PBEsol+D3(BJ) predicts that SrMg6Ge2 in P4/mmm has a N(E) within ~0.4 eV of EF of 0.354 states/eV per atom. r2SCAN predicts that neutral Vac_Te (site 1 of 2) in La6Bi2AsTe3 in P-1 (36-atom cell) has a N(E) within ~0.4 eV of EF of 0.514 states/eV per atom. HSE06 predicts that neutral Zn_Ge in ordered Ru2ZnSn0.5Ge0.5 in P4/mmm (32-atom cell) has a N(E) within ~0.4 eV of EF of 0.798 states/eV per atom. AM05 predicts that Au_Cu (site 1 of 2) in Cu6ZnGa in P-6m2 (1 in 18) has a N(E) within ~0.4 eV of EF of 0.285 states/eV per atom. rVV10 predicts that P_Se (next to 3 Mo) in TiMo3Se6Te2 in Imm2 (1 in 12) has a N(E) within ~0.4 eV of EF of 0.535 states/eV per atom. optPBE-vdW predicts that Ca4Au5In in P4/mmm has a N(E) within ~0.4 eV of EF of 0.543 states/eV per atom. r2SCAN predicts that a neutral La interstitial in La2Ni4P3 in I-4m2 (36-atom cell) has a N(E) within ~0.4 eV of EF of 0.358 states/eV per atom. PBEsol predicts that neutral Vac_Hf in HfNbRh6 in P4/mmm (32-atom cell) has a N(E) within ~0.4 eV of EF of 0.893 states/eV per atom.